Formula & System & Theory & Remark & Segregation energy from the same sort of site in bulk RuAl (negative if bound) (most stable site) [eV] \\
\hline
Al substituting for Ru at the Σ3 (112)[1-10] symmetric tilt grain boundary in CsCl-type RuAl & with 1.15 solute atoms per square nanometre & r2SCAN & not checked against measurements & -0.64 \\